Computed values

HfZr₂TiN₄(010) surface (C2/m, no. 12), 4.7-Å-thick slab by HSE06 → calculated band gap 0.0 eV
In₂Ga₃Al₂Sb₇ (Imm2, no. 44), neutral In-on-Al antisite (site 2 of 2), 28-atom supercell, referenced to the pure elements by LDA (remark: doubtful: it includes the strain energy of another functional's geometry) → defect formation energy 0.1 eV
Au2Ga2Sb (P63/mmc), neutral Au-on-Sb antisite, 30-atom cell, from the pure elements by PET-MAD-S 1.6 (machine-learned potential) → defect formation energy 0.1 eV
MgIn5Se8 (I-4m2), neutral C interstitial, 28-atom cell by HSE06 → density of states within about 0.4 eV of the Fermi level 0.073 states/eV per atom
NaLi₄NBr₂(112̄0) surface (R3̄m, no. 166), 5.7-Å-thick slab by LDA → electron affinity 2.2 eV
Ag₃TiF₇ (R3m, no. 160), neutral H interstitial defect, 33-atom supercell, referenced to the pure elements by HSE06 (remark: doubtful: it includes the strain energy of another functional's geometry) → defect formation energy 0.9 eV
TiV₅(100) surface (Cmmm, no. 65), 8.6-Å-thick slab by MEAM (force field) → surface energy 2.2 J/m2
Zr2Ti2CuAg (P4mm) by PET-OMat-S (machine-learned potential) → volume 18 Å³/atom
Cd3ZnSn2O8 (Pm), neutral Sn vacancy (site 2 of 2), 28-atom cell by HSE06 (remark: doubtful: the k-points may have missed a band edge, or a crossing of bands) → calculated gap between filled and empty levels 0.000 eV
TiSn₄S₅Se₅, sheet by r2SCAN+D3(BJ)-ATM (remark: doubtful) → ionization energy 6.2 eV
Ba₂SrZn(110) surface (P4mm, no. 99), 5.7-Å-thick slab by PBEsol → work function 2.5 eV
NdFe₂Si₂(101) surface (I4/mmm, no. 139), 3.7-Å-thick slab by PBEsol+DMFT → largest lasting moment of a d shell in the paramagnet 0.933 μB, largest instantaneous moment of a d shell 1.924 μB, mass enhancement of the quasiparticles 2.198